DFT results

According to r²SCAN+rVV10, the ligand transfer F* + SiBr(CH3)3 → Br* + SiF(CH3)3, which hands Br to a top Si atom (originally bonded to 3 O and 1 F) on α-cristobalite SiO2(101) at a surface fluorine density of 4.9 nm⁻² (1.63 nm² cell) has a product-state length of the new Br-Si bond of 2.17 Å.
According to r²SCAN+rVV10, a surface Hf atom (bonded to 6 O, and to N of the adsorbate; 1.8 Å below the adsorbate-free surface's top heavy atom) beside the adsorbed product of the step O-Sn(NMe2)3* + H2O → O-Sn(NMe2)2(OH)* + HNMe2 (earlier: Sn(NMe2)4 binds at O-H and loses NMe2 as HNMe2) on surface-hydroxylated m-HfO2(-111) (2.3 OH_t and 2.3 OH_br per nm²) (coverage 0.76 per nm²) (remark: the product may have lower forms) has a smallest bond length d(Hf–O) of 2.06 Å, a d_max(Hf–O) of 2.28 Å and a hafnium–nitrogen bond distance to the adsorbate of 2.49 Å.